Calculated properties

| Compound | Space group | Case | Functional | Remark | Result |
|---|---|---|---|---|---|
| OH-terminated amorphous SiO2 (4.1 OH nm⁻²) | - | reaction O-[C5H13O2Si]* + Hf(NMe2)4 → O-Hf(NMe2)3* + [C5H13O2Si]NMe2 (Hf(NMe2)4 = tetrakis(dimethylamido)hafnium) at a full inhibitor layer of trimethoxy(propyl)silane (bound by Si(nPr)(OMe)3 + H* → SiC5H13O2* + CH4O; 2.8 per nm²), less one molecule per cell,, surface cell area 1.45 nm², p = 10 Pa | transition-state theory on optB88-vdW//r2SCAN+rVV10 | not checked against measurements; an unconfirmed saddle; one patch of a glass that a learned potential made; the slab has a lower form; with estimated vibrations | log10 of the net turnover frequency in s⁻¹ at 150 °C, neglecting competing reactions -16.8; log10 of the net turnover frequency in s⁻¹ at 250 °C, neglecting competing reactions -14.5; log10 of the net turnover frequency in s⁻¹ at 350 °C, neglecting competing reactions -12.8 |
| cyclo[C(CHCH3)CHCHCHCH]* → cyclo[C(CHCH2)CHCHCHCH]* + H* on Ni-terminated δ-Ni2Si(100) (axes b < a < c) | - | - | r2SCAN+rVV10//rev-vdW-DF2 | the same calculation in rev-vdW-DF2 missed its lab check | transition-state energy relative to the adsorbed reactant 0.69 eV; transition-state energy relative to the gas-phase reactant -2.30 eV |
| a-In–Ga–Zn–O with cation ratio In:Ga:Zn = 1:3:2 | - | Ga atom (bonded to 4 O at 1.82 to 1.87 Å), quenched, defect-free, sample ID 2 | r2SCAN with semicore states | such values missed their lab check; a learned potential made the glass | ⁷¹Ga C_Q -7.4 MHz |
| OH-terminated amorphous HfO2 (6.7 OH nm⁻²) | - | reaction O-H* + HfCp(OMe)3 → O-Hf(C5H5)(OMe)2* + MeOH (HfCp(OMe)3 = (cyclopentadienyl)trimethoxohafnium), surface cell area 1.19 nm², p = 10 Pa | transition-state theory on r2SCAN+rVV10 | this method missed its lab check on sticking probabilities; includes a surface proton's move; one patch of a glass that a learned potential made | log10 of the net turnover frequency in s⁻¹ at 150 °C, neglecting competing reactions 1.8; log10 of the net turnover frequency in s⁻¹ at 250 °C, neglecting competing reactions 4.0; log10 of the net turnover frequency in s⁻¹ at 350 °C, neglecting competing reactions 4.1; log10 of the net turnover frequency in s⁻¹ at 450 °C, neglecting competing reactions 4.0 |
| gas-phase reaction SnH2Me2 → SnH2Me + Me | - | - | a collision-limit estimate on r2SCAN-D4//PBE0-D3(BJ) | not checked against measurements | log10 of the upper limit to the high-pressure-limit rate constant (s⁻¹) at 200 °C -10.7; log10 of the upper limit to the high-pressure-limit rate constant (s⁻¹) at 300 °C -5.6; log10 of the upper limit to the high-pressure-limit rate constant (s⁻¹) at 400 °C -2.1 |
| six-coordinated surface site of GaF3(01-12) | - | reaction Ga* + 3 F* → Ga vacancy + GaF3(g) at a top Ga atom (originally bonded to 6 F), periodic surface cell, 2.01 nm² in area | rev-vdW-DF2//r2SCAN+rVV10 | not checked against measurements | E_des of the etch product 3.62 eV |
| isolated neutral Ru–Rh atom pair | - | lowest state found, E(AB) − E(A) − E(B) | scalar-relativistic CCSD(T) | not checked against measurements | interatomic potential at 0.9 Å 317.5 eV; interatomic potential at 1 Å 188.4 eV; interatomic potential at 1.1 Å 112.3 eV; interatomic potential at 1.2 Å 66.42 eV; interatomic potential at 1.3 Å 38.47 eV; interatomic potential at 1.4 Å 21.51 eV |
| SiC | P63mc | interstitial Ni at the Si core of the basal 30° Shockley partial, 4H polytype, Burgers vector 1/3⟨1-100⟩, line along ⟨11-20⟩, glide plane (0001), core structure: glide set, with its core atoms paired along the line, one defect per 12.3 Å of line | HSE06 on r2SCAN geometries | not checked against measurements | equilibrium charge state q at the dislocation core for EF = E_VBM + Eg/2 1 e; ground-state charge of the defect in bulk material away from the dislocation, EF at the middle of the band gap 0.00 e; charge transition level ε(+1/0) at the dislocation core, relative to the bulk VBM 1.77 eV; bulk defect level (+2/+1) above Ev 0.38 eV; bulk defect level (+1/0) above Ev 0.70 eV |
| reaction Ti(NH2)(Cp)* → Ti(Cp)* + NH2* on N/Ti-terminated TiN(100) | - | - | harmonic transition-state theory on rev-vdW-DF2 | this method missed its lab check on barriers | log10(kf/s⁻¹) at 200 °C -6.4; log10(kf/s⁻¹) at 300 °C -2.9; log10(kf/s⁻¹) at 400 °C -0.5; log10 of the backward rate constant in site⁻¹ s⁻¹ at 300 °C and unit coverages 10.8 |
| Ir interstitial in a-Si3N4 | - | q = +3, EF = Eg/2 above the VBM, average of the lowest-energy sites of all cells | r2SCAN+rVV10 on r2SCAN geometries | not checked against measurements; a learned potential made the glass; charge or spin leaves the guest in some cells; an electronic state is unsure; the guest binds to a flaw of the glass in some cells | solution energy with bulk iridium as the reference state 6.06 eV; E_sol (ref. free Ir atom) -1.52 eV |
| hexagonal Ti2AlN | P6_3/mmc | Si atom occupying a N lattice site (SiN) | r2SCAN | - | Bader charge on Si -1.48 e; μ(Si) 0.0 μB; defect relaxation volume 17.3 Å3; minimum Si-Ti distance 2.28 Å |
| the reaction 2 Al(CH3CH(CH2)CH3)3(g) + 1/2 [RhCl(CO)2]2(g) → RhAl(s) + Al(CH3CH(CH2)CH3)2Cl(g) + 4 CH3C(CH2)CH3(g) + 2 CO(g) + 2 H2(g) | - | - | CCSD(T) with measured sublimation enthalpies and rev-vdW-DF2's formation energy of the solid | - | 298 K reaction enthalpy 0.04 eV |